At the detailed balance with unit sticking on RPBE//rev-vdW-DF2 level, CHCCCH adsorbed on Mo(321) (remark: the same calculation in rev-vdW-DF2 missed its lab check on binding energies) shows a log10 of the desorption rate constant in s⁻¹ (200 °C) of -29.6, a log10 of the desorption rate constant in s⁻¹ (300 °C) of -21.3 and a log10 of the desorption rate constant in s⁻¹ (400 °C) of -15.4.

At the detailed balance with unit sticking on RPBE//rev-vdW-DF2 level, MoO2Cl* on the Si-terminated hexagonal MoSi2(10-11) surface (remark: the same calculation in rev-vdW-DF2 missed its lab check on binding energies) shows a log10 of the desorption rate constant in s⁻¹ (200 °C) of -14.6, a log10 of the desorption rate constant in s⁻¹ (300 °C) of -8.8 and a log10 of the desorption rate constant in s⁻¹ (400 °C) of -4.7.